Computed values

1. 4H-BaMnO3: r2SCAN+U density 6.26 g/cm³, energy above competing phases 10 meV/atom; vs measured: BaMnO3 (β, hexagonal, P63/mmc): density 6.07 g/cm³ (pycnometry)
2. GaAlAsP (R3m): r2SCAN meta-GGA density 3.90 g/cm³, energy above competing phases 32 meV/atom, cohesive energy 3.74 eV/atom
3. Cu3PSe4 (Pmn21): r2SCAN meta-GGA density 5.48 g/cm³, energy above competing phases -18 meV/atom, cohesive energy 3.36 eV/atom
4. Zn4MnSe5 (Cm): r2SCAN meta-GGA density 5.09 g/cm³, energy above competing phases 7 meV/atom, cohesive energy 3.04 eV/atom; vs measured: Zn0.8Mn0.2Se (alloy, wurtzite, P63mc): density 5.0685 g/cm³ (X-ray density, X-ray diffraction)
5. BaIn2P2 (P6_3/mmc): r2SCAN+rVV10 density 5.14 g/cm³, energy above competing phases 6 meV/atom, cohesive energy 3.69 eV/atom
6. β-SeO2: r2SCAN+rVV10 density 4.41 g/cm³, energy above competing phases -194 meV/atom, cohesive energy 3.55 eV/atom; vs measured: SeO2 (selenolite, tetragonal, P42/mbc): density 4.161 g/cm³ (299 K, X-ray diffraction)
7. BaSi(PO4)2 (C2/m): r2SCAN meta-GGA density 3.93 g/cm³, energy above competing phases -19 meV/atom, cohesive energy 5.85 eV/atom
8. KCuNb3O9 (Pnc2): r2SCAN+U density 5.05 g/cm³, energy above competing phases 1 meV/atom
9. ErNiAl4 (Cmcm): r2SCAN meta-GGA density 5.51 g/cm³, energy above competing phases -1 meV/atom, states at Fermi level 0.31 per eV per atom
10. TiZn2 Laves phase, treated as non-magnetic: r2SCAN meta-GGA density 6.75 g/cm³, cohesive energy 2.76 eV/atom, states at Fermi level 1.249 per eV per atom
11. Sr3GeBr2 (Immm): r2SCAN meta-GGA density 4.02 g/cm³, energy above competing phases -3 meV/atom, cohesive energy 3.54 eV/atom
12. NiGeO3 (R-3): r2SCAN+U+rVV10 density 6.23 g/cm³, energy above competing phases 24 meV/atom
13. SrCuSeF (P4/nmm): r2SCAN meta-GGA density 5.70 g/cm³, energy above competing phases -14 meV/atom, cohesive energy 4.53 eV/atom
14. Y6VO12 (R-3): r2SCAN meta-GGA density 5.17 g/cm³, energy above competing phases 99 meV/atom, cohesive energy 6.83 eV/atom, states at Fermi level 0.45 per eV per atom
15. TiHg (P4/mmm): r2SCAN meta-GGA density 11.09 g/cm³, energy above competing phases -29 meV/atom, cohesive energy 2.70 eV/atom, states at Fermi level 0.67 per eV per atom
16. Mg4Te3Se (Pm-3m): r2SCAN meta-GGA density 4.65 g/cm³, energy above competing phases 97 meV/atom, cohesive energy 3.09 eV/atom